Calculated properties

Compound	Space group	System	Functional	Result	lab value
Ga4In2SeS5	Cm, monoclinic	+1.8% shear strain between [010] and [100]	PBEsol+D3(BJ)	calculated lowest direct bandgap 0.965 eV	-
germanium(IV) oxide (GeO2)	C2/m, monoclinic	+0.5% uniaxial strain along [001]	DFT (PBEsol)	calculated lowest direct bandgap 3.523 eV	unstrained GeO2 (rutile, P42/mnm): band gap = 4.6 eV
ZnSe	R-3m	-	HSE06+D3	calculated lowest direct bandgap 2.822 eV; direction-averaged hole mass mh (harmonic mean) 0.617 m0	ZnSe (F-43m): hole mass = 0.6 m_e (density-of-states); ZnSe (cubic, F-43m): band gap = 2.67 eV (300 K)
AuLaO2	Pnnm, orthorhombic	-	HSE06 hybrid DFT	calculated lowest direct bandgap 3.379 eV	-
HfSn2SSe5	P3m1	+0.75% uniaxial strain along [1-100]	B1WC	calculated lowest direct bandgap 1.822 eV	-
mercury(II) sulfide (HgS)	P3m1, trigonal	-	HISS+SOC	calculated lowest direct bandgap 0.797 eV; direction-averaged hole mass mh (harmonic mean) 0.196 m0	HgS (P3121): band gap = 2.0 eV (red form)
silicon(IV) bromide (SiBr4)	I-43m, cubic	at 1 GPa	rev-vdW-DF2	calculated lowest direct bandgap 3.629 eV	-
Mg4Hg3CdS2Se6	Cm, monoclinic	-	HSE06 hybrid DFT	calculated lowest direct bandgap 1.204 eV	-
Si3ZrO8	P-42m	-	HSE06 hybrid DFT	calculated lowest direct bandgap 5.873 eV	-
Cu2Na4I5Cl	C2/m, monoclinic	-	DFT (PBEsol)	calculated lowest direct bandgap 1.733 eV	-
C2N2O6S2	C2/c	at 6 GPa	optB88-vdW	calculated lowest direct bandgap 3.668 eV	-
SnMg2GeP4	I-4, tetragonal	-	HSE03	calculated lowest direct bandgap 2.111 eV; direction-averaged hole mass mh (harmonic mean) 0.331 m0	-
AuYOTe	Cmme, orthorhombic	-	DFT-LDA	calculated lowest direct bandgap 0.558 eV	-
CaZn3Se3Te	R3m	-	PBE0	calculated lowest direct bandgap 2.406 eV	-
C4H9N7	P2_1/m, monoclinic	at 6 GPa	r²SCAN+D3(BJ)	calculated lowest direct bandgap 4.761 eV	-
GeBiTe3	R-3	on the lattice of SiBiTe3	B1WC	calculated lowest direct bandgap 1.090 eV	-